When an O-vacancy defect with NH added, near the a-SiO$_{2}$/a-InGaZnO$_{4}$ heterointerface (1.3 Å into the amorphous InGaZnO4 from interface 1) is calculated with HISS (remark: one site in one model; a metastable level in HSE06; the glass itself may hold the carrier; the passivant doesn't stay bonded at the defect; the defect moves or rebonds away from this site; includes a wider rearrangement of the stack; an unsure charge correction; the same calculation in HSE06 missed its lab check), the thermodynamic charge-state transition energy (+5/+4) measured from the valence band top of amorphous InGaZnO$_{4}$ is 3.31 eV.
When C on O's site with added F near the interface of amorphous Al2O3 on amorphous InGaZnO4 (1.2 Å into the amorphous InGaZnO4 from interface 1) is calculated with DFT-r2SCAN (remark: one site in one model; one charge is only metastable; the glass itself may hold the carrier; a nearby site is lower; a lower state of another sort isn't counted; includes a wider rearrangement of the stack; its depth differs with its charge; the same calculation in HSE06 missed its lab check), the thermodynamic charge-state transition energy (+3/-1) measured from the valence band top of amorphous InGaZnO$_{4}$ is 2.23 eV.